DFT results

monoclinic HfO2 (P21/c), Mn on Hf's site, charge -1, spin 2, about C1 symmetry, nucleus: O with 1 Mn at 1.93 Å and 2 Hf at 2.04 to 2.05 Å, 1.93 Å from the atom with the most spin by PBEsol on HSE06 geometries → isotropic ¹⁷O hyperfine constant A_iso -1.30 MHz, ¹⁷O dipolar hyperfine coupling T (A∥ = a_iso + 2T) 1.56 MHz, ¹⁷O quadrupole coupling constant -2.81 MHz, Voronoi atomic spin population ρ 0.013 electrons
α-quartz SiO2 (P3221), vacancy of Si, charge -3, spin 1/2, about C1 symmetry, nucleus: O with 2 Si at 1.58 to 1.82 Å, part of the defect, 2.97 Å from the atom with the most spin by r2SCAN on HSE06 geometries (remark: HSE06, which gave the structure, may spread the hole too far; in a test radical the isotropic part was over 25% off the all-electron value) → isotropic ¹⁷O hyperfine constant A_iso 0.84 MHz, ¹⁷O dipolar hyperfine coupling T (A∥ = a_iso + 2T) -0.20 MHz